{"compound": "Ba₂SeH₂", "space_group": "I4/mmm", "system": "uniaxial strain ∥ [100]: -0.8%", "method": "DFT-r2SCAN", "mean electron effective mass [electron masses]": 0.50}
{"compound": "YHI₂", "space_group": "P6₃/mmc", "method": "r2SCAN-L", "mean electron effective mass [electron masses]": 0.83}
{"compound": "BaAgPTe₄", "space_group": "I-4", "method": "mBJ", "mean electron effective mass [electron masses]": 1.78}
{"compound": "Ag₄TeO₄S", "space_group": "P2₁3", "system": "under 5 GPa", "method": "DFT-r2SCAN", "mean electron effective mass [electron masses]": 0.35}